1. tetragonal Fe11Ru5 [P4/mmm, No. 123]: DFT (r2SCAN) largest atomic moment 3.01 μB, magnetisation 2.02 T, size of the spin polarisation at Fermi level 38 %, lead of parallel spins over the best other order 47 meV per magnetic atom
2. Fe2Co13 [P-1]: r2SCAN+rVV10 largest atomic moment 2.90 μB, magnetisation 2.09 T, size of the spin polarisation at Fermi level 61 %, lead of parallel spins over the best other order 112 meV per magnetic atom
3. Mg36MnIr17 [P4/mmm]: DFT (r2SCAN) largest atomic moment 3.99 μB, magnetisation 0.00 T, size of the spin polarisation at Fermi level 0.00 %, lead of parallel spins over the best other order -125 meV per magnetic atom
4. cubic CsIr2O6 [Fd-3m, No. 227]: DFT (r2SCAN) (remark: the magnetic order is undecided) largest atomic moment 0.51 μB, magnetisation 0.08 T, size of the spin polarisation at Fermi level 24 %, lead of parallel spins over the best other order -6 meV per magnetic atom
5. triclinic Sc15In16ZrS48 [P1, No. 1]: r2SCAN+rVV10 largest atomic moment 0.34 μB, magnetisation 0.00 T, lead of parallel spins over the best other order -1 meV per magnetic atom
6. Ag7FeCr8Zr8S32 [Fmm2]: DFT (r2SCAN) (remark: the magnetic order is undecided) largest atomic moment 3.02 μB, magnetisation 0.00 T, size of the spin polarisation at Fermi level 0.00 %, lead of parallel spins over the best other order -10 meV per magnetic atom
7. cubic Y7MoNi8Bi8 [F-43m, No. 216]: DFT (r2SCAN) largest atomic moment 1.77 μB, magnetisation 0.07 T, lead of parallel spins over the best other order 4 meV per magnetic atom
8. triclinic Ca3Al8MoO16 [P1, No. 1]: DFT (r2SCAN) (remark: the magnetic order is undecided) largest atomic moment 2.10 μB, magnetisation 0.16 T, lead of parallel spins over the best other order -1 meV per magnetic atom